Computed values

intermetallic Ti<sub>5</sub>NbNi<sub>4</sub> (P4/m, #83) by DFT (r2SCAN) → density 6.69 g/cm³, energy above competing phases 43 meV/atom, cohesive energy 5.13 eV/atom, states at Fermi level 0.69 per eV per atom
CoAuTe<sub>4</sub> (cobalt gold telluride) (P2/m, #10) by r2SCAN+rVV10 → density 8.38 g/cm³, cohesive energy 3.26 eV/atom, states at Fermi level 0.251 per eV per atom
BiP<sub>4</sub> (bismuth phosphide) (Amm2, #38), spin-unpolarized by r2SCAN+rVV10 → density 4.63 g/cm³, cohesive energy 3.32 eV/atom, states at Fermi level 0.06 per eV per atom
K<sub>4</sub>MnFe<sub>3</sub>O<sub>8</sub> (potassium manganese iron oxide) (P-4, #81) by hybrid DFT (HSE06) → density 3.39 g/cm³, energy above competing phases 35 meV/atom